First-principles data

We ran r²SCAN on KCaAs [P4/nmm] and found that its lattice parameter along the a axis is 5.104 Å, its c is 7.673 Å, its crystal density is 2.560 g cm⁻³, its mean nearest-neighbour (NN) spacing is 3.069 Å and its average distance between As and its 5 nearest neighbours is 3.021 Å. When Sn2Pb3Se6 [C2] is calculated with r²SCAN (remark: doubtful: the gap is so narrow that the bands may be inverted), the hole eff. mass (directional harmonic avg.) is 0.405 m_0. We ran PBEsol on MgCuP [F-43m] (remark: without LO-TO splitting) and found that its highest phonon wavenumber at q = 0 (without LO–TO splitting) is 336 1/cm. We ran GW (G0W0 from r²SCAN) on ZnSiO3 [R3c] and found that its theoretical smallest valence-to-conduction band gap at the same k-point is 6.397 eV. We ran SOGGA on CdHgZn2Se4 [R3m] and found that its E_f is -0.45 eV atom⁻¹. When TiInSeS [R3m] is calculated with RPA@r²SCAN (remark: doubtful: it includes the strain energy of another functional's geometry), the E_f is -1.05 eV atom⁻¹. We ran HSE06 on MgZnS2 [Pna21] and found that its theoretical energy gap is 3.98 eV. When Al5N2PAs2 [R3m] is calculated with r²SCAN, the density of electronic states g(E) within roughly 0.2 eV on either side of the Fermi level is 0.036 states/eV per atom. We ran PET-OMat-S (machine-learned potential) on Cs8AsPI2 [C2/m] and found that its average volume per atom is 60.3 Å^3/atom. When SrTiIrIn [F-43m] is calculated with N12 (remark: doubtful: the cell is unstable against strain in DFT), the polycrystalline longitudinal sound velocity is 3.624 km/s, the S-wave velocity of the polycrystalline material is 1.262 km/s and the Debye temperature derived from elastic moduli is 159.1 K. We ran HSE06 on YZrIn [I4mm] and found that its E_f is -0.31 eV atom⁻¹. We ran BEEF-vdW on LaInGaAl2 [Cmcm] and found that its average volume per atom is 22.8 Å^3/atom. We ran r²SCAN on Ti2Pt2GeSi [P-4m2] (remark: doubtful) and found that its m_e* is 0.58 m_0. We ran PBEsol on CdZnSeTe [R3m] and found that its E_f is -0.49 eV atom⁻¹. When ordered Cs1.5Li1.5Sb [R-3m] is calculated with r²SCAN+D3(BJ)-ATM, the m_e* is 0.22 m_0. We ran HSE06 on CuAlTe2 [R3m] (remark: without LO-TO splitting) and found that its highest phonon wavenumber at q = 0 (without LO–TO splitting) is 387 1/cm. We ran AM05 on Mn4Pd3Pt [P4/mmm] (remark: not the ground state) and found that its net magnetization is 2.23 μB/atom. When NiCuZnAl [F-43m] is calculated with LDA, the density of electronic states g(E) within roughly 0.2 eV on either side of the Fermi level is 0.316 states/eV per atom and the ⟨v_F⟩ is 9.541 10⁵ m/s. When ordered Mg0.75Zn0.25O [P4/nmm] is calculated with r²SCAN, the average volume per atom is 9.4 Å^3/atom. We ran optB88-vdW on NbCo2Ti [Fm-3m] and found that its net magnetization is 0.65 μB/atom. When SiSe2 [Fdd2] (using the GeSe2 cell parameters) is calculated with r²SCAN, the lowest zone-center optical phonon frequency (negative if imaginary) is 24.95 1/cm. We ran EAM (force field) on Au5Pd [R32] and found that its average volume per atom is 16.6 Å^3/atom. When Hg3Mg3ZnSe7 [R3] is calculated with PBEsol, the m_e* is 0.08 m_0. When Os2O5 [C2/m] is calculated with RPA@r²SCAN (remark: doubtful: it includes the strain energy of another functional's geometry), the E_f is -0.77 eV atom⁻¹.